We ran PW91 on silicon carbide (SiC) (P6_3/mmc) and found that its electronic density of states near the Fermi level (within about 0.2 eV) is 0.118 states/eV per atom.